Cr3GaC2 (No. 194), point defect Ga_Cr^0 (6-fold site), 48-atom host supercell, chemical potentials taken from the elemental phases
functional: DFT (r2SCAN)
remark: doubtful
defect formation enthalpy ΔH_f: 2.60 eV

Y2VAsO8 (No. 119)
functional: hybrid DFT (HSE06)
average volume per atom: 13.2 Å³ per atom

Mn2FeCo5B4 (No. 8), point defect V_Co^0 (site 2 of 5), supercell size: 36 atoms
functional: hybrid DFT (HSE06)
electronic density of states near the Fermi level (within about 0.4 eV): 0.199 states/eV per atom
spin polarization near E_F: -9.87 %
cell spin magnetic moment: 46.88 μB
largest local spin magnetic moment μ_spin: 3.231 μB

Pb3Sc4O9 (No. 166)
functional: hybrid DFT (HSE06)
theoretical band gap: 3.35 eV

Cs2Cd2AsBi (No. 99), point defect Ga_Cd, 1 of 8 replaced
functional: DFT (r2SCAN)
lattice constant a: 4.918 Å
lattice parameter c: 8.812 Å
average distance from the dopant site to its 4 nearest neighbors: 2.833 Å
ΔV/V (per-atom volumes): 0.165 %

Be2Cd2Zn3S7 (Cm), Al substituting for Zn (site 3 of 3), 1 in 6
functional: DFT (r2SCAN)
lattice constant a: 12.66 Å
lattice parameter b: 3.722 Å
lattice parameter c: 11.62 Å
average distance from the dopant site to its 4 nearest neighbors: 2.267 Å
ΔV/V (per-atom volumes): 0.369 %

CaPt6B2 (No. 162), point defect V_B^0, 27-atom host supercell, chemical potentials taken from the elemental phases
functional: rMS-RPBEl
remark: doubtful: it includes the strain energy of another functional's geometry
defect formation enthalpy ΔH_f: 2.11 eV

ordered Sn0.25Si0.25Ge0.5 (No. 38), point defect Co_Si, 1 of 8 replaced
functional: DFT (LDA)
remark: doubtful: it includes the strain energy of another functional's geometry
substitutional energy: 1.52 eV

MgVI4 (No. 166), point defect Ba_Mg, 1 of 4 replaced
functional: rVV10
cell spin magnetic moment: 12 μB
largest local spin magnetic moment μ_spin: 2.803 μB

MgCd2SSe2 (11-20) (No. 156), 3.9 Å slab
functional: DFT (r2SCAN)
EA: 3.69 eV

HfCuGe2 (P4/nmm), (101) surface, 10.4 Å film
functional: DFT (r2SCAN)
specific surface energy: 1.68 J/m²

Na3Tl2Br5 (1 0 0) (No. 12), 6.3 Å slab
functional: HSE03+SOC
theoretical band gap: 3.61 eV